{"formula": "W2Rh9Ga", "sg": "P4/mmm", "case": "Ta substituting for W, 1 in 8", "xc": "r2SCAN", "electronic density of states near the Fermi level (within about 0.4 eV) [states/eV per atom]": 0.652}
{"formula": "1T-TiS₂", "case": "substitutional As impurity at the Ti site (AsTi), 1 in 9", "xc": "rVV10", "electronic density of states near the Fermi level (within about 0.4 eV) [states/eV per atom]": 0.275}